Simulation summary

At the r²SCAN level, Sc$_2$V$_2$As$_3$PO$_{16}$ in Cm, no. 8 (remark: doubtful) shows a m$_h$* (harmonic average over directions) of 3.803 m_e. According to HISS, Na6CrFeSi2C2O14 in Pm (remark: not the ground state; doubtful) has a m$_h$* (harmonic average over directions) of 1.685 m_e. At the rMS-RPBEl level, CaMg$_2$CdTe$_3$Se in Immm, no. 71 (remark: doubtful) shows a m$_h$* (harmonic average over directions) of 0.961 m_e. According to mBEEF, CdPbO$_3$ in R$\bar{3}$, no. 148 has a m$_h$* (harmonic average over directions) of 1.994 m_e. At the LDA level, Ga$_2$AlB$_2$As$_5$ in R3m, no. 160 (remark: doubtful: the gap is so narrow that the bands may be inverted) shows a m$_h$* (harmonic average over directions) of 0.162 m_e. At the HSE06+D3 level, a sheet of Ag2CdP2S6 in C2/c (2 layers) (remark: doubtful) shows a m$_h$* (harmonic average over directions) of 0.552 m_e. At the MS2 level, SiGeS$_4$ in I4$_1$/a, no. 88 shows a m$_h$* (harmonic average over directions) of 0.981 m_e. According to GGA-PBEsol, Cs4ClF3 in Pm-3m has a m$_h$* (harmonic average over directions) of 1.758 m_e, a G$_{Hill}$ of 8.80 GPa, a VRH-averaged elastic modulus E of 23.01 GPa, a highest Gamma-point phonon wavenumber of the calculated cell of 185.6 cm-1, a Voigt-Reuss-Hill Poisson ratio ν$_{VRH}$ of 0.307 and a speed of sound (longitudinal, polycrystalline) of 2.756 km s⁻¹. At the GGA-PBEsol level, Sr$_4$SnPbS$_6$ in C2, no. 5 shows a m$_h$* (harmonic average over directions) of 1.171 m_e, a median optical transition energy of 4.370 eV and a formation energy referenced to the C2/c phases of Sr$_2$SnS$_3$ and Sr$_2$PbS$_3$ of 0.119 meV/atom. According to vdW-DF2, MgPb$_4$S$_2$Se$_3$ in R3m, no. 160 has a m$_h$* (harmonic average over directions) of 0.181 m_e. According to vdW-DF2, Sn3SiAs4S4 in P1 (remark: doubtful: it relaxed to a cell whose proportions differ from the given one's by over 8%) has a m$_h$* (harmonic average over directions) of 1.231 m_e and a formation energy referenced to the P$\bar{1}$ phases of SiAsS and SnAsS of 7.074 meV/atom. At the mBEEF level, KAgF$_6$ in R$\bar{3}$m, no. 166 (remark: doubtful) shows a m$_h$* (harmonic average over directions) of 4.519 m_e.